Calculated properties

formula, case, theory, remark, "base-10 logarithm of an upper bound on the probability of reaction per collision (100 °C, high-pressure limit)", "base-10 logarithm of an upper bound on the probability of reaction per collision (200 °C, high-pressure limit)", "base-10 logarithm of an upper bound on the probability of reaction per collision (300 °C, high-pressure limit)", "base-10 logarithm of an upper bound on the probability of reaction per collision (400 °C, high-pressure limit)"
homogeneous gas reaction in which Ti(CH₃)Cl₃ and AlI₃ swap ligands to yield Ti(CH₃)Cl₂I and AlClI₂, -, collision-limit rate theory on ωB97M-V//ωB97X-D3(BJ), "not checked against measurements; no saddle was found, and the real rate may be far lower", -0.2, -0.2, -0.1, -0.1
the gas-phase ligand exchange MoH(O)2Br + BH3 → MoH2(O)2 + BH2Br, -, collision-limit rate theory on ωB97M-V//ωB97X-D3(BJ), "not checked against measurements; no saddle was found, and the real rate may be far lower; the pair may be trapped as a complex", -8.5, -6.7, -5.5, -4.7
gas-phase protolysis Ni(tmeda)ClF + HF → Ni(tmeda)F2 + HCl, tmeda: tetramethylethylenediamine, collision-limit rate theory on ωB97M-V//ωB97X-D3(BJ), "this method missed its lab check on rates; no saddle was found, and the real rate may be far lower", -8.1, -6.4, -5.3, -4.5
homogeneous gas-phase protolytic reaction between WH₃(O)Cl and H₂ producing WH₄(O) and HCl, -, collision-limit rate theory on ωB97M-V//ωB97X-D3(BJ), "this method missed its lab check on rates; no saddle was found, and the real rate may be far lower", -24.3, -19.0, -15.6, -13.2